* (1 0 0)-oriented Ga₅NAs₄ surface [No. 44], d_slab = 7.7 Å: r²SCAN+SOC ionisation energy 5.45 eV
* As₄S₃Te₃, Se-on-Te substitution (6-fold site) in a sheet, substitution level 1/6: HSE06@PBE (remark: doubtful) ionisation energy 6.09 eV
* (0 1 0)-oriented Ba₂SiO₂S₂ surface [No. 11], d_slab = 12.1 Å: DFT-HSE06 ionisation energy 5.97 eV
* (112̄0)-oriented MgCdHg₂Te₄ surface [No. 160], d_slab = 6.9 Å: WC ionisation energy 5.09 eV
* CaPS₃, Se-on-P substitution in a sheet, substitution level 1/6: PBEsol+D3(BJ) (remark: doubtful: the cell's symmetry or starting geometry may have kept it from a lower structure) ionisation energy 5.87 eV
* (1 0 0)-oriented K₂MgSnTe₄ surface [No. 121], d_slab = 17.1 Å: PBEsol+D3(BJ) ionisation energy 5.51 eV
* (0 0 1)-oriented LiRuO₃ surface [No. 62], d_slab = 10.0 Å: HSEsol ionisation energy 6.30 eV
* (112̄0)-oriented BeCdSSe surface [No. 156], d_slab = 13.3 Å: HISS ionisation energy 5.99 eV
* (3 1 1)-oriented α-dilithium oxide surface, d_slab = 9.7 Å: r²SCAN+D3(BJ)-ATM ionisation energy 4.29 eV
* (1 0 0)-oriented B₃N₂P surface [No. 119], d_slab = 5.5 Å: DFT-HSE06 ionisation energy 4.99 eV
* (1 0 0)-oriented Tl₂ZnSiTe₄ surface [No. 121], d_slab = 8.3 Å: DFT-HSE06 ionisation energy 5.84 eV
* Sr2RuH6 [Fm-3m], (110) surface, 5.3 Å film: DFT-PBEsol ionisation energy 3.85 eV
* (112̄0)-oriented Ca₂SnTe₃ surface [No. 164], d_slab = 13.4 Å: DFT-HSE06 ionisation energy 4.57 eV
* (1 1 0)-oriented CuBiSF₂ surface [No. 63], d_slab = 11.0 Å: DFT-r2SCAN ionisation energy 5.59 eV
* copper metagermanate [No. 12], ultrathin sheet, 1-layer-thick film: DFT (LDA) (remark: not the ground state) ionisation energy 6.85 eV
* (0 0 1)-oriented Cd₃O₂Cl₂ surface [No. 14], d_slab = 11.9 Å: DFT-r2SCAN ionisation energy 6.57 eV
* (112̄0)-oriented BaZn₂Sb₂ surface [No. 164], d_slab = 4.5 Å: DFT-PBEsol ionisation energy 3.87 eV
* (0 1 0)-oriented Ga₂PAs surface [No. 11], d_slab = 13.7 Å: MS-B86bl ionisation energy 4.87 eV
* LaLuO3 [P3m1], (11-20) surface, 7.5 Å film: HSE06@PBE ionisation energy 5.47 eV
* (0 0 1)-oriented permanganate of potash surface [No. 62], d_slab = 3.7 Å: HISS ionisation energy 9.18 eV
* (1 0 1)-oriented U₂O₂Te surface [No. 139], d_slab = 7.4 Å: DFT-r2SCAN ionisation energy 2.47 eV
* (1 0 0)-oriented RbNbAsO₅Cl surface [No. 129], d_slab = 6.7 Å: DFT-HSE06 ionisation energy 8.01 eV
* BaVAsO6 [P312], (11-20) surface, 10.0 Å film: SCAN ionisation energy 7.64 eV
* Sb2OS2 [Cmc21], (110) surface, 11.1 Å film: DFT-PBEsol ionisation energy 5.61 eV